Simulation summary

With HISS, we obtain for indium on the hafnium site near the interface of a-HfO2 on a-InGa3Zn2O8 (0.6 Å into the amorphous HfO2 from interface 2, at a site bonded to 6 O) (remark: one site in one model; includes a wider rearrangement of the stack; involves a charge at which the stack's own anions bond to each other; not converged with the cell's size; the same calculation in HSE06 missed its lab check) a transition level above valence band of amorphous InGa3Zn2O8 (+1/-1) of 2.16 eV. With DFT (r2SCAN), we obtain for interstitial O near the interface of amorphous Al2O3 on amorphous InGa3Zn2O8 (3.6 Å into the amorphous Al2O3 from interface 1, bonded to 1 Al + 1 O at charge +1, bonded to 4 Al at charge -2) (remark: one site in one model; a metastable level in HSE06; the glass itself may hold the carrier; the same calculation in HSE06 missed its lab check) a transition level above valence band of amorphous InGa3Zn2O8 (0/-1) of 1.12 eV.